DFT results

compound, symmetry, system, method, calculated energy band gap [eV]
Mg2Sn3S3Se2, R-3m, in the unit cell of Mg2Pb3S3Se2, HSE06, 0.59